Calculated properties

MnIn2PaO6 in R3 by r2SCAN+U → resistivity times mean free path along worst axis 98.6 ×10⁻¹⁶ Ω m², spin polarisation of current -20 %
In2GaSe4 in I-42m by r2SCAN+rVV10 → resistivity times mean free path along worst axis 53.4 ×10⁻¹⁶ Ω m²
Mg11Ni4Sn9 in Cmmm by r2SCAN → resistivity times mean free path along worst axis 19.8 ×10⁻¹⁶ Ω m²
Mg4In3Sn2 in P-1 by r2SCAN → resistivity times mean free path along worst axis 14.7 ×10⁻¹⁶ Ω m²